Computed values

Calculations on SrZrGaSb (#38) with PET-MAD-S 1.6 (machine-learned potential) yield an enthalpy of formation of -0.54 eV atom⁻¹.
With PBE+D3, we obtain for the (10-11) surface of SrAl2Si2 (P-3m1) (6.5 Å film) a conduction band minimum below the vacuum level of 4.04 eV.
With PBEsol+D3(BJ), we obtain for a (110)-oriented ZB GaAs surface (slab thickness = 10.0 Å) (remark: doubtful: it includes the strain energy of another functional's geometry) a surface energy γ of 0.97 J/m2. In experiments on the (110) surface of GaAs (F-43m), the surface energy is 0.87 J/m² ((110) face, fracture energy, fracture experiments).
With DFT-PBEsol, we obtain for Rb$_2$K$_3$Cl$_5$ (#12) a minimum interatomic distance of 3.196 Å.
With DFT-PBEsol, we obtain for a Cd-for-Zn substitution in MgZnTe$_2$ (#115) (substitution level 1/8) a lattice parameter along the a axis of 4.422 Å, a unit-cell edge length c of 6.339 Å, a mean distance between the dopant and its 4 nearest neighbours of 2.811 Å and a volume change per atom of 1.264 %.
Calculations on the neutral Sb self-interstitial in In$_3$GaSb$_4$ (#215) (relative to the pure elements, supercell of 32 atoms) with DFT-PBE (remark: doubtful) yield an energy of formation of 2.12 eV.
Calculations on a thin (11$\bar{2}$0)-oriented layer of CrNbC$_2$ (roughly 7 angstroms thick, using the ordered phase's crystallographic axes) with DFT-PBE (remark: doubtful) yield a vacuum work function of 3.84 eV.
Calculations on a sheet of Bi2Te3 (R-3m) (2 layers) with HSE06@PBE yield a calculated E$_g$ (direct) of 0.868 eV. In experiments on bulk Bi2Te3 (R-3m), the smallest direct gap is 0.18 eV.
With HSE06@PBE, we obtain for PbI$_2$ (#136) a calculated E$_g$ (direct) of 2.814 eV. In the lab, PbI2 (P-3m1) shows a band gap of 2.32 eV (298 K, direct).
Calculations on Li$_2$PtH$_4$ (#139) with DFT-PBE yield a mean electronic dielectric constant ε$_∞$ of 4.656 and a static refractive index n(0) averaged over directions of 2.158.
Calculations on Nb$_3$S$_4$ (#176) with revPBE (remark: doubtful) yield a D(E) averaged from about 0.4 eV below to about 0.4 eV above E$_F$ of 0.385 states/eV per atom.
With DFT (LDA), we obtain for an ultrathin sheet of 1T-PtSe$_2$ (1 ML) a conduction band minimum below the vacuum level of 4.61 eV.
Calculations on a (110)-oriented VWSi$_4$ surface (#12) (slab thickness = 11.7 Å) with DFT-r2SCAN yield an average nearest-neighbor distance of 2.520 Å, a slab thickness d between the centres of the outermost atoms of 10.56 Å and a minimum interatomic distance of 2.456 Å.
With DFT-PBE, we obtain for a (11$\bar{2}$0)-oriented WC-type MoC surface (slab thickness = 8.7 Å) a vacuum work function of 4.25 eV. In the lab, MoC (phase not stated) shows a work function of 3.8 eV.
Calculations on CsRbCaZnBr$_6$ (#216) with SCAN yield an electron band mass of 0.35 m_0.
Calculations on a Pb-for-Y substitution in YSc$_2$N$_3$ (#47) (substitution level 1/4) with DFT-PBEsol yield a lattice parameter along the a axis of 3.247 Å, a unit-cell edge length b of 4.599 Å, a unit-cell edge length c of 9.796 Å, a mean distance between the dopant and its 6 nearest neighbours of 2.335 Å and a volume change per atom of -0.430 %.
Calculations on MgZn$_2$CdO$_4$ (#6) with DFT-PBEsol yield an average distance from Zn to its 4 nearest neighbors of 2.000 Å and an average distance from Cd to its 4 nearest neighbors of 2.156 Å.
With DFT-PBE, we obtain for Sm$_3$InN (#221) an enthalpy of formation of -0.78 eV atom⁻¹.
With HSE06@PBE, we obtain for Sn$_2$Ge$_2$SeTe$_3$ (#6) (remark: doubtful: the step to a band edge, which was taken from another method's bands, may not hold here) a calculated E$_g$ (direct) of 0.638 eV.
Calculations on a substitutional Au atom (site 2 of 2) in 4H-Ag (#194) (2.78% Au substitution) with DFT-PBEsol (remark: doubtful) yield a D(E) averaged from about 0.4 eV below to about 0.4 eV above E$_F$ of 0.274 states/eV per atom.
With r2SCAN+SOC, we obtain for a Pb-for-Cu substitution in CuAl (#187) (substitution level 1/18) (remark: doubtful: it includes the strain energy of another functional's geometry) a substitutional energy of 3.35 eV.
Calculations on TiSnSe4 (Imma) with DFT-PBE yield a volume of 25.9 Å3/atom.
With DFT-PBE, we obtain for a (11$\bar{2}$0)-oriented GaAl$_4$As$_5$ surface (#160) (slab thickness = 8.1 Å) a surface energy γ of 0.67 J/m2.
Calculations on Ga2Al4P2SbAs3 (P1) with DFT-r2SCAN yield an enthalpy of formation of -0.53 eV atom⁻¹.